Calculated properties

Crystal	Space group	Functional	Atomic volume [Å3/atom]
NbWCN	Pmm2	r²SCAN	11
HfMo2Al	Fm-3m	r²SCAN	17